HSE06 + spin-orbit coupling gives BaZnZr2N4 in Cmcm, #63 a undoped Seebeck coefficient (900 K) of -492 μV/K.